We ran HSE06 on r2SCAN geometries on an O atom (bonded to 3 Ga; 3.06 Å from the defect) at an O vacancy (charge +2; the missing O was bonded to 3 Ga; nearest metals Ga at 1.9 Å, Ga at 2.2 Å, Ga at 2.8 Å, Ga at 3.0 Å and Ga at 3.3 Å) in a-In-Ga-O (cation ratio In:Ga = 1:5) (remark: such values missed their lab check; a learned potential made the glass; includes a lasting rearrangement of the glass) and found that its ¹⁷O quadrupolar coupling constant C_Q is 5.10 MHz.